When Fe5NiSi2 in P-4m2, tetragonal is calculated with r²SCAN, the smallest iron–iron separation d_min is 2.41 Å, the nearest-neighbour Fe–Si distance is 2.42 Å and the nearest-neighbour Ni–Si distance is 2.42 Å.
We ran r²SCAN on La8CoIrPt2 in P2/m and found that its nearest-neighbour La–Co distance is 2.74 Å, its nearest-neighbour La–Ir distance is 2.86 Å and its nearest-neighbour La–Pt distance is 2.88 Å.
We ran r²SCAN on SrPtSi2 in R-3m and found that its nearest-neighbour Pt–Si distance is 2.48 Å and its nearest-neighbour Sr–Si distance is 3.17 Å.
When MgPtAg in C2/m, monoclinic is calculated with r²SCAN, the nearest-neighbour Mg–Pt distance is 2.69 Å and the smallest silver–silver separation d_min is 2.76 Å.
We ran r²SCAN on La3Zn in Immm, orthorhombic and found that its nearest-neighbour La–Zn distance is 3.17 Å.
We ran r²SCAN on AgIn4Bi in C2/m, monoclinic and found that its smallest indium–indium separation d_min is 2.74 Å, its nearest-neighbour Ag–In distance is 2.75 Å and its nearest-neighbour In–Bi distance is 3.19 Å.
We ran r2SCAN+rVV10 on SrGeP in P4/nmm, tetragonal and found that its nearest-neighbour Ge–P distance is 2.24 Å and its nearest-neighbour Sr–P distance is 3.04 Å.
We ran r²SCAN on HfMnGa in Amm2, orthorhombic and found that its smallest manganese–manganese separation d_min is 2.49 Å, its nearest-neighbour Mn–Ga distance is 2.50 Å, its nearest-neighbour Hf–Mn distance is 2.88 Å and its nearest-neighbour Hf–Ga distance is 2.92 Å.
When YIn3Se6 in P2_1/m, monoclinic is calculated with r2SCAN+rVV10, the nearest-neighbour In–Se distance is 2.66 Å and the nearest-neighbour Y–Se distance is 2.87 Å.
When C6H8ClN3O2 in P2_1/c, monoclinic is calculated with r2SCAN+rVV10, the nearest-neighbour C–H distance is 1.08 Å, the nearest-neighbour O–N distance is 1.24 Å, the nearest-neighbour C–N distance is 1.34 Å and the nearest-neighbour C–Cl distance is 1.81 Å.
When PtAuZn2 in Pmmm, orthorhombic is calculated with r²SCAN, the nearest-neighbour Pt–Zn distance is 2.68 Å, the smallest zinc–zinc separation d_min is 2.68 Å and the nearest-neighbour Au–Zn distance is 2.76 Å.
We ran r²SCAN on KLi3SiS4 in P-1 and found that its nearest-neighbour Si–S distance is 2.10 Å, its nearest-neighbour Li–S distance is 2.38 Å and its nearest-neighbour K–S distance is 3.20 Å.
We ran r²SCAN on Sc4CuAl12 in Im-3m and found that its nearest-neighbour Cu–Al distance is 2.40 Å, its smallest aluminum–aluminum separation d_min is 2.73 Å and its nearest-neighbour Sc–Al distance is 2.95 Å.
We ran r2SCAN+rVV10 on AcPaHfS6 in P-31c and found that its nearest-neighbour Hf–S distance is 2.54 Å, its nearest-neighbour Pa–S distance is 2.63 Å and its nearest-neighbour Ac–S distance is 2.99 Å.
When Ba2PdPH in P2_1/m, monoclinic is calculated with r2SCAN+rVV10, the nearest-neighbour Pd–H distance is 1.75 Å, the nearest-neighbour Pd–P distance is 2.58 Å and the nearest-neighbour Ba–H distance is 2.69 Å.
We ran r²SCAN on Ca6Au2In in Immm and found that its nearest-neighbour Ca–Au distance is 2.95 Å, its nearest-neighbour Au–In distance is 3.26 Å and its nearest-neighbour Ca–In distance is 3.34 Å.